GGA-PBEsol run on tetragonal Al5Pd4Co (P4/mmm, tetragonal) finished: near-Fermi-level density of states (DOS, window half-width ≈ 0.2 eV) = 0.362 states/eV per atom, degree of spin polarisation around E_F = 0.39 %, Voigt–Reuss–Hill shear modulus = 52.69 GPa, E_Hill = 143.5 GPa, elastic stiffness coefficient c11 = 221.7 GPa, elastic stiffness coefficient c12 = 135.9 GPa
GGA-PBEsol run on Ti3Ag (P4/nmm), (100) surface, 5.7 Å film (remark: doubtful: the cells may differ in a second way, such as a distortion that only some of them made, so their differences needn't come from the stated change) finished: near-Fermi-level density of states (DOS, window half-width ≈ 0.2 eV) = 1.254 states/eV per atom
GGA-PBEsol run on tetragonal W8Ti (I4/mmm, tetragonal), (100) surface, 9.5 Å thick layer finished: near-Fermi-level density of states (DOS, window half-width ≈ 0.2 eV) = 0.760 states/eV per atom
HISS run on Ni2Pt, (010) surface slab, approx. thickness 11 Å, Fe instead of the outermost Ni finished: near-Fermi-level density of states (DOS, window half-width ≈ 0.2 eV) = 0.334 states/eV per atom, degree of spin polarisation around E_F = -24.34 %, largest atomic spin magnetic moment = 3.635 μ_B
HSE06 hybrid DFT run on rhombohedral Ga2ZnAg4Ca (R-3m, rhombohedral), (10-10) surface, 5.1 Å thick layer (remark: doubtful) finished: near-Fermi-level density of states (DOS, window half-width ≈ 0.2 eV) = 0.325 states/eV per atom
GGA-PBEsol run on PtCu (I41/amd), (001) surface, 3.8 Å film finished: near-Fermi-level density of states (DOS, window half-width ≈ 0.2 eV) = 1.235 states/eV per atom
BEEF-vdW run on tetragonal Sn4Au (I41/a, tetragonal), (110) surface, 6.6 Å thick layer finished: near-Fermi-level density of states (DOS, window half-width ≈ 0.2 eV) = 0.493 states/eV per atom
optB88-vdW run on Ta2WMo2 (Fmm2) finished: near-Fermi-level density of states (DOS, window half-width ≈ 0.2 eV) = 0.567 states/eV per atom